DFT results

Crystal  Case  Method  Remark  Relative enthalpy at 298 K (vs. separated reactants) [kJ/mol]
reactant complex of the gas-phase reaction Mo(cyclo[CH2CHCHCHCHCHCH])(CO)2 + Si(CH3)(OSiH3)3 → Mo(cyclo[CH2CHCHCHCHCHCH])(Si(OSiH3)3)(CH3)(CO)2  singlet; second reactant: a molecular model of a methyl; surface modeled: a low-k organosilicate  PBE0-D3(BJ)//ωB97X-D3(BJ)  not checked against measurements  -129.2